Computed values

Q: What does r2SCAN+U+rVV10 give for TlNiAsBr6 [P312]?
A: The energy above the hull (EAH) is 60 meV per atom, the ρ is 4.84 g/cm3 and the formation energy with SOC is -0.568 eV per atom.